{"compound": "amorphous SiO2 with 1.4 free OH per nm²", "system": "etch step (*O)2SiF2 + H2O(g) → (*O)SiF2(OH) + *OH (H2O breaking the Si-O back bond; once the site has reacted with 1 HF), at the Si that starts bonded to F at 1.58, F at 1.58, O at 1.59 and O at 1.60 Å, whose 1.60 Å bond breaks, 1.45 nm² cell", "method": "HSE06-D3(BJ)//r2SCAN+rVV10 with a ωB97M-V cluster correction", "remark": "r2SCAN+rVV10 missed its lab check on barriers; one patch of a glass that a learned potential made; one site of one small amorphous model; the surface is metastable, as it has a lower form", "activation barrier relative to the adsorbed reactants [eV]": 1.14, "barrier height relative to the separated reactants [eV]": 0.74, "reverse activation barrier [eV]": 0.82, "Ea,overall (largest value of later-state energy minus earlier-state energy) [eV]": 1.14}
{"compound": "amorphous HfO2 with 6.7 OH per nm²", "system": "reaction C2H5S* → C2H4 + S* + H* at a full inhibitor layer of ethanethiol (bound by EtSH + OH* → C2H5S* + H2O; 3.3 per nm²), 1.19 nm² cell", "method": "optB88-vdW//r2SCAN+rVV10", "remark": "r2SCAN+rVV10 missed its lab check on layers' densities and losses; one patch of a glass that a learned potential made; the reference surface relaxed to a lower form", "activation barrier [eV]": 1.98, "heat of reaction at the DFT energy level (ΔE), to adsorbed products [eV]": 1.28, "reaction energy ΔE, products fully separated [eV]": 1.77, "energy required to desorb the gaseous product [eV]": 0.49}
{"compound": "Si(110) with H termination away from the reaction site", "system": "reaction SnH4(g) → SnH3* + H* (dissociative adsorption) at two bonded surface atoms (bare Si and bare Si), surface supercell of 1.25 nm²", "method": "rev-vdW-DF2//r2SCAN+rVV10", "remark": "r2SCAN+rVV10 missed its lab check on barriers", "activation barrier relative to the adsorbed state [eV]": 0.13, "transition state energy with respect to the isolated reactants [eV]": -0.40, "barrier for the reverse reaction [eV]": 2.05}
{"compound": "hydroxylated bixbyite In2O3(111), with 3.4 bridging OH per nm²", "system": "reaction O-H* + HfCl4 → O-HfCl3* + HCl (first ligand exchange), 1.78 nm² cell", "method": "rev-vdW-DF2//r2SCAN+rVV10", "remark": "r2SCAN+rVV10 missed its lab check on barriers; the saddle may be that of another motion", "activation barrier relative to the adsorbed state [eV]": 1.25, "transition state energy with respect to the isolated reactants [eV]": -0.86}
{"compound": "AlN(0001) (top-layer Al sites: 75% Al-NH2, 25% Al-NH3)", "system": "etch step *Al + *NH2 + HF(g) + H2O(g) → *Al-F + H2O(g) + NH3(g) (HF turning NH2 into NH3, with H2O as the proton's relay), in-plane cell area of 1.00 nm²", "method": "r2SCAN+rVV10", "remark": "not checked against measurements; the polar slab has an unscreened field", "activation barrier (from an intermediate) [eV]": 1.57, "barrier height relative to the separated reactants [eV]": 0.20, "energy barrier for the reverse reaction, starting from an intermediate [eV]": 0.42}
{"compound": "OH-terminated α-Al2O3(0001) with a bridging-OH coverage of 15.3 per nm²", "system": "reaction O-H* + O-Hf(OH)3* → (O)2Hf(OH)2* + H2O (condensation; following O-H* + HfCl4 → O-HfCl3* + HCl and then O-HfCl3* + H2O → O-HfCl2(OH)* + HCl and then O-HfCl2(OH)* + H2O → O-HfCl(OH)2* + HCl and then O-HfCl(OH)2* + H2O → O-Hf(OH)3* + HCl; the grafted Hf is bonded to one O and two OH of the surface), surface supercell of 1.37 nm²", "method": "RPBE//r2SCAN+rVV10", "remark": "not checked against measurements", "activation energy [eV]": 0.63, "reverse barrier from the adsorbed products [eV]": 0.33, "overall energy barrier including desorption (largest rise from any state to a later one) [eV]": 1.11}
{"compound": "Si(001)-(2×1) with H on the surrounding sites and one C atom in the nearest non-bonded equivalent top-layer site", "system": "reaction Si2H6(g) → SiH3* + SiH3* (dissociative adsorption) at the two atoms of one dimer (bare Si and bare Si), surface supercell of 2.36 nm²", "method": "HSE06-D3(BJ)//r2SCAN+rVV10 with a ωB97M-V cluster correction", "remark": "r2SCAN+rVV10 missed its lab check on barriers", "activation barrier relative to the adsorbed state [eV]": 0.43, "transition state energy with respect to the isolated reactants [eV]": -0.10, "barrier for the reverse reaction [eV]": 2.64, "overall kinetic barrier (largest cumulative energy climb between any state and a later one) [eV]": 0.43}
{"compound": "bare Ru(0001) slab", "system": "reaction Ru(chd)(CO)3 → Ru(chd)(CO)2* + CO* (Ru(chd)(CO)3 = tricarbonyl(1,3-cyclohexadiene)ruthenium), supercell area of 1.01 nm²", "method": "r2SCAN+rVV10", "remark": "this method missed its lab check on barriers", "activation energy from the adsorbed state [eV]": 0.16, "TS energy relative to separated reactants [eV]": -4.06}
{"compound": "pristine (100) surface of TiN", "system": "reaction TiCl4 → TiCl3* + Cl*, supercell area of 1.16 nm²", "method": "RPBE//r2SCAN+rVV10", "remark": "r2SCAN+rVV10 missed its lab check on barriers; a structure isn't fully relaxed; the path was followed in a higher electronic state", "activation energy from the adsorbed state [eV]": 1.13, "TS energy relative to separated reactants [eV]": -0.95}
{"compound": "β-Si3N4(0001) with mixed NH2 (6.0 per nm²) and NH (6.0 per nm²) termination", "system": "reaction N-Zr(C5H5)(NMe2)2* + NH3 → N-Zr(C5H5)(NH2)(NMe2)* + HNMe2 (co-reactant's ligand exchange; following N-H* + ZrCp(NMe2)3 → N-Zr(C5H5)(NMe2)2* + HNMe2; the grafted Zr is bonded to one NH of the surface), surface supercell of 1.50 nm²", "method": "r2SCAN+rVV10", "remark": "this method missed its lab check on barriers", "activation barrier relative to the adsorbed state [eV]": 0.75, "transition state energy with respect to the isolated reactants [eV]": 0.34, "reverse barrier from the adsorbed products [eV]": 0.34, "overall energy barrier including desorption (largest rise from any state to a later one) [eV]": 0.75}
{"compound": "otherwise hydrogen-terminated GaN(0001) surface with one substitutional magnesium atom on the nearest same-sublattice top-layer site not bonded to the reaction site", "system": "reaction NH3(g) + CH3* → NH2* + CH4(g) (exchange with a surface group; the molecule's H atom bonds to the surface group's C atom, and the rest of the molecule stays on the surface) at a surface Ga atom, H-covered to 0.75 monolayer, next to an H-covered Ga, 1.05 nm² periodic surface cell", "method": "rev-vdW-DF2//r2SCAN+rVV10", "remark": "not checked against measurements; other bonds change too; the surface rearranged as it relaxed", "forward barrier from the beginning of the reaction path [eV]": 1.40, "transition state energy with respect to the isolated reactants [eV]": -0.12, "reverse barrier from the adsorbed products [eV]": 0.53}
{"compound": "W(110) bearing 3.5 terrace I per nm²", "system": "etch step *WI + *I → WI2(g) (the W is an adatom, and takes I from the terrace), cell area 1.13 nm²", "method": "RPBE//r2SCAN+rVV10", "remark": "not checked against measurements; another form of the site takes a further ligand with no barrier", "activation energy [eV]": 0.11, "reverse barrier from the adsorbed products [eV]": 0.25}